Calculated properties

DFT-PBE gives orthorhombic Sn2PbSrO6 (space group Amm2) (ε_[010] = +1.5%, uniaxial) (remark: doubtful) a hole mass (harmonic mean over directions) of 1.341 m_e.
DFT-PBE predicts that y-yttrium disilicate has a hole mass (harmonic mean over directions) of 4.258 m_e.